Calculated properties

## low-density amorphous InGaZnO4 (4.75 g/cm³), Ga atom (bonded to 4 O at 1.81 to 1.89 Å) (the highest in coupling of 4 such), undefected host, quenched structure no. 8
r2SCAN with semicore states results
remark: such values missed their lab check; a learned potential made the glass
⁷¹Ga NMR quadrupolar coupling parameter C_Q: 21.9 MHz